First-principles data

At the r2SCAN shifted to the HSE06 gap level, K$_{3}$PaO$_{4}$ (P2/c) shows a long-wavelength refractive index of 1.74, a high-frequency dielectric constant of 3.02, a 589 nm refractive index of 1.76, a long-wavelength refractive-index anisotropy of 0.059, a birefringence Δn at 589 nm of 0.064 and an Abbe value of 42. At the r2SCAN+rVV10 shifted to the HSE06 gap level, C$_{15}$H$_{19}$ClN$_{2}$OS (P$\bar{1}$) shows a long-wavelength refractive index of 1.75, a high-frequency dielectric constant of 3.07, a 589 nm refractive index of 1.80, a long-wavelength refractive-index anisotropy of 0.165, a birefringence Δn at 589 nm of 0.186 and an Abbe value of 22. At the r2SCAN+rVV10 shifted to the HSE06 gap level, K$_{3}$PmY$_{2}$Te$_{6}$ (C2/m) shows a long-wavelength refractive index of 2.48, a high-frequency dielectric constant of 6.16, a 589 nm refractive index of 2.78, a long-wavelength refractive-index anisotropy of 0.167, a birefringence Δn at 589 nm of 0.299 and a direct-transition absorption onset at α = 1 × 10⁴ cm⁻¹ of 2.85 eV. At the r2SCAN+rVV10 shifted to the HSE06 gap level, K2TiTeS2 (Cmcm) shows a long-wavelength refractive index of 2.49, a high-frequency dielectric constant of 6.22, a 589 nm refractive index of 3.22, a long-wavelength refractive-index anisotropy of 0.330, a birefringence Δn at 589 nm of 1.406 and a direct-transition absorption onset at α = 1 × 10⁴ cm⁻¹ of 1.94 eV. According to r2SCAN shifted to the HSE06 gap, RbHoP$_{4}$O$_{12}$ (P2$_{1}$/c) has a long-wavelength refractive index of 1.61, a high-frequency dielectric constant of 2.60, a 589 nm refractive index of 1.62, a long-wavelength refractive-index anisotropy of 0.009, a birefringence Δn at 589 nm of 0.009 and an Abbe value of 81. At the r2SCAN+rVV10 shifted to the HSE06 gap level, Rb$_{3}$ErAc$_{2}$Se$_{6}$ (C2/m) shows a long-wavelength refractive index of 2.19, a high-frequency dielectric constant of 4.78, a 589 nm refractive index of 2.31, a long-wavelength refractive-index anisotropy of 0.097, a birefringence Δn at 589 nm of 0.129 and an Abbe value of 13. According to r2SCAN+rVV10 shifted to the HSE06 gap, C$_{6}$H$_{6}$N$_{4}$S$_{2}$ (P2$_{1}$/c) has a long-wavelength refractive index of 1.98, a high-frequency dielectric constant of 3.92, a 589 nm refractive index of 2.07, a long-wavelength refractive-index anisotropy of 0.439, a birefringence Δn at 589 nm of 0.552 and an Abbe value of 13. At the r2SCAN shifted to the HSE06 gap+SOC level, AuF2 (I4/mcm) shows a long-wavelength refractive index of 2.36, a high-frequency dielectric constant of 5.56, a 589 nm refractive index of 3.64, a long-wavelength refractive-index anisotropy of 0.337, a birefringence Δn at 589 nm of 0.777 and a direct-transition absorption onset at α = 1 × 10⁴ cm⁻¹ of 1.73 eV.